Simulation summary

* monoclinic La$_2$Te$_2$BrCl in P2$_1$/c, no. 14, superlattice period 2 + 2: PBE mean distance from Cl to its 12 nearest neighbours 3.466 Å, mean distance from Br to its 12 nearest neighbours 3.495 Å